Calculated properties

Task: estimate the r2SCAN+rVV10 result for scheelite-type CaWO4(001) covered by fcc Cu(100) (remark: this method failed a lab check: work of separation).
Answer: work of separation 0.721 J/m²

Task: estimate the r2SCAN+rVV10 result for tetragonal CuGaS2(101) covered by γ-Ca2GeO4(010).
Answer: work of separation 1.37 J/m², shortest distance across 1.85 Å and interface dipole -2.45 eV

Q: What does r2SCAN+rVV10 give for Fm-3m Al(111) on Pmc21 AlGaN2(100) [wurtzite (11-20)] (remark: this method failed a lab check: work of separation)?
A: The work of separation is 2.14 J/m².

Q: What does r2SCAN+rVV10 give for P4/mmm TiAl(101) on I4/mmm TiAl3(112)?
A: The work of separation is 3.85 J/m², the shortest distance across is 2.72 Å and the contact potential is 0.134 eV.

Q: What does r2SCAN+rVV10 give for monoclinic ZrS3(001) covered by t-ZrO2(100)?
A: The work of separation is 0.594 J/m², the shortest distance across is 2.92 Å and the interface dipole is 0.620 eV.

Task: estimate the r2SCAN+rVV10 result for orthorhombic Zn2SnO4(001) [spinel (100)] covered by TiO2(110) (P42/mnm).
Answer: work of separation 0.838 J/m², shortest distance across 1.86 Å and interface dipole 1.94 eV

Q: What does r2SCAN+rVV10 give for hexagonal MgTe(11-20) covered by cubic AlP(110)?
A: The work of separation is 0.468 J/m², the shortest distance across is 2.52 Å and the interface dipole is 0.129 eV.

Q: What does r2SCAN+rVV10 give for tetragonal CuGaS2(110) covered by orthorhombic YBO3(100)?
A: The work of separation is 0.912 J/m², the shortest distance across is 1.90 Å and the interface dipole is -2.11 eV.